r2SCAN meta-GGA run on francium tin bromide (FrSnBr3) [No. 221], substitutional Al on the Sn site, 12.5% Al doping finished: calculated gap between filled and empty levels = 0.000 eV
DFT-LDA run on Ag5Al intermetallic [No. 65], (010)-oriented surface, 12.1 Å slab (remark: doubtful) finished: density of states within about 0.2 eV of the Fermi level = 0.265 states/eV per atom
GGA-PBEsol run on aluminum boride (AlB2) [No. 191], substitutional Rh on the Al site, substitution level 1/18 (remark: doubtful) finished: substitution energy = 0.34 eV
r2SCAN+rVV10 run on Nb4Se7S [No. 156] finished: volume = 21.8 Å³ per atom
r2SCAN meta-GGA run on fcc Fe [Fm-3m], Sb substituting for Fe, 1 in 27 finished: density of states within about 0.4 eV of the Fermi level = 0.847 states/eV per atom, spin polarisation near the Fermi level = -67.62 %, net spin moment of the cell = 72.5 μB, largest spin moment on one atom = 2.941 μB
GGA-PBEsol run on Sr4GaBi intermetallic [No. 15], (001)-oriented surface, 12.3 Å slab finished: ionization potential = 2.60 eV
GGA-PBEsol run on strontium magnesium tin oxide (Sr5MgSn2O) [No. 8] finished: density = 4.505 g/cm³, mean distance to the nearest neighbour = 2.641 Å, lattice constant a = 12.08 Å, lattice constant b = 7.424 Å, lattice constant c = 5.917 Å, β of the conventional cell = 96.06 °
HSE03 run on LaSc2Ga4 intermetallic [No. 71] finished: calculated band gap = 0.00 eV